With r2SCAN meta-GGA, we obtain for PrAg₄Ge [R3m] (remark: 4f moments left out) a net spin moment of 0.00 μB/atom.
With r2SCAN meta-GGA, we obtain for U3Ni4Ge4 [Immm] a net spin moment of 0.00 μB/atom.
Calculations on RuTcBr₂Cl₄ [C2/m] with r²SCAN+rVV10 yield a net spin moment of 0.00 μB/atom.
With r2SCAN meta-GGA, we obtain for Mn₃Se₄ [P1̄] (remark: the magnetic order is undecided) a net spin moment of 0.00 μB/atom.
Calculations on LiTlO₂ [Pmc2₁] with r²SCANh yield a net spin moment of 0.00 μB/atom.
With DFT (PBE), we obtain for Zr2Ta3Cl2 [P-4m2] a net spin moment of 0.00 μB/atom.
With DFT (PBE), we obtain for Os₂Be [I4/mmm] a net spin moment of 0.00 μB/atom.
With r²SCAN+rVV10, we obtain for CsThBrCl₄ [Pnma] a net spin moment of 0.00 μB/atom.